Simulation summary

PBEsol with ACBN0's U's predicts that Ba₂Ag₂O₃ [C2/m] has a mean U of the most electronegative anion's p shell by ACBN0 of 4.6 eV.